Calculated properties

formula; symmetry; case; method; result
trigonal Cu2Mg6Pd; P-3m1, #164; -; MACE-MPA-0 (machine-learned potential); lowest optical phonon at the zone centre (negative if imaginary) 44.91 cm⁻¹
trigonal Co4FePd; P3m1, #156; constrained to the FeCo4Ni lattice; DFT-PBEsol; "density of states within about 0.2 eV of the Fermi level 1.172 states/eV per atom; spin polarisation near the Fermi level 4.96 %; largest spin moment on one atom 1.715 μB"